When Ni [#225] is calculated with PW91, the net magnetic moment μ is 0.65 μB per atom. As measured, Ni (Fm-3m) has a saturation moment per atom of 0.6 μB (bulk). When a sheet of BiSbTe3 [C2/m] (2 layers) is calculated with PBE+D3(BJ), the average nearest-neighbor distance ⟨dNN⟩ is 3.035 Å, the geometric thickness (center to center of the outermost atoms) is 17.61 Å and the mean interlayer distance is 10.10 Å. When full-Heusler CrCo2Al(110) surface (8.0 Å film) is calculated with optB86b-vdW (remark: doubtful: it includes the strain energy of another functional's geometry), the surface energy per unit area is 2.59 J m⁻². When Sb substituting for S (site 4 of 6) in PdTiMoS6 [Cm] (1 in 18) is calculated with rev-vdW-DF2, the electronic density of states near the Fermi level (within about 0.4 eV) is 0.304 states/eV per atom.